DFT results

The (0 0 1) facet of WZn2O4 in C2/c, #15 (thickness t = 6.5 Å) was studied in HISS (remark: doubtful: the cells may differ in a second way, such as a distortion that only some of them made, so their differences needn't come from the stated change), where its E_vac − E_VBM equals 5.62 eV.
Within DFT-HSE06, the (010) surface of CsKC2 in Pnma (14.6 Å film) is found to have an E_vac − E_VBM of 4.10 eV.
Within DFT-HSE06, the (0 1 0) facet of AgAlS2 (silver aluminium sulfide) in Pna21, #33 (thickness t = 15.7 Å) is found to have an E_vac − E_VBM of 6.82 eV.
The (11-20) surface of ScSb in P63/mmc (8.2 Å film) was studied in DFT-HSE06 (remark: doubtful: this k-mesh is coarse for a metal), where its E_vac − E_VBM equals 4.55 eV.
The (1 1 0) facet of Al2Sr3Ge4 in C2/m, #12 (thickness t = 3.9 Å) was studied in optB88-vdW, where its E_vac − E_VBM equals 3.06 eV.
The (11-20) facet of CdNa2STe in P3m1, #156 (thickness t = 9.1 Å) was studied in DFT-HSE06, where its E_vac − E_VBM equals 5.17 eV.
A free-standing 2D crystal of GaCl3 (gallium trichloride) was studied in MGGAC, where its E_vac − E_VBM equals 8.76 eV.
The (11-20) facet of NaHS (sodium hydrogen sulfide) in R3m, #160 (thickness t = 6.6 Å) was studied in DFT-PBEsol, where its E_vac − E_VBM equals 5.37 eV.
Within DFT-HSE06, a (11-20) slab of Ga4N3P (≈8-Å-thick layer with the outermost P substituted by Sb, indices in the ordered crystal's lattice basis) is found to have an E_vac − E_VBM of 5.06 eV.
The (0 1 0) facet of BiMnCuSe3 in P21/m, #11 (thickness t = 7.9 Å) was studied in DFT-r2SCAN (remark: not the ground state), where its E_vac − E_VBM equals 5.19 eV.
A (001) slab of ZnNaCsS2 (≈8-Å-thick layer with the outermost S substituted by O, indices in the ordered crystal's lattice basis) was studied in DFT-HSE06, where its E_vac − E_VBM equals 4.37 eV.
Within HSE12, a free-standing 2D crystal of PtSnHfS6 is found to have an E_vac − E_VBM of 7.40 eV.